First-principles data

* Zr2Mo3Co in R-3m: r²SCAN cell volume per atom 17.2 Å³ per atom